DFT results

4H-CSi, O-H pair (O(C)–H(i)), 4H structure, charge state -1, defect point group C1 / PBEsol at r2SCAN's lattice / mean separation of the defect's hydrogen atom from 2 neighbouring silicon atoms 1.657 Å / minimum O-Si bond distance at the defect site 1.648 Å
N2OSi2 (Cmc21, no. 36), vacancy-H pair (V(O)–H(i)), charge state +1, Cs symmetry / PBEsol at r2SCAN's lattice (remark: the H fills the vacancy) / mean separation of the defect's hydrogen atom from 2 neighbouring silicon atoms 1.700 Å
beta-N4Si3, vacancy-H pair (V(N)–H(i)), charge state +2, Cs symmetry / r2SCAN / mean separation of the defect's hydrogen atom from 2 neighbouring silicon atoms 1.761 Å / net integrated spin magnetization 0 μ_B
Si, Fe-H pair (Fe(i)–H(i)), charge state +2, Cs symmetry / HSE06 at r2SCAN's lattice (remark: further local modes may be missing) / mean H–Si distance over 2 neighbors of the defect H atom in a 64-site cell with one k-point 1.589 Å